Q: What does r²SCAN give for an O atom (bonded to 3 In; 3.34 Å from the defect) at an O vacancy with one H 3.3 Å away (charge -1; as H on metal; the missing O was bonded to 3 In and 1 Zn; the metals nearest to the vacant site are In at 1.8 Å, In at 1.9 Å, In at 2.0 Å, In at 3.4 Å and In at 3.5 Å) in amorphous InZnO_x (In/Zn = 2/1) (remark: such values missed their lab check; a learned potential made the glass; metals trap two of the electrons, and in HSE06 such forms are almost never as stable as charge +1)?
A: The ¹⁷O NMR quadrupolar coupling parameter C_Q is 3.42 MHz and the quadrupole asymmetry parameter η is 0.40.

Task: estimate the HSE06-D3(BJ) on r2SCAN+rVV10 geometries result for a parallel bilayer of CdCl2 on HfSe2 in AbC CaB stacking (sites lettered from the bottom, anions in capitals, strained to a common lattice) (remark: not checked against measurements).
Answer: potential step (top vacuum minus bottom vacuum) 61.0 mV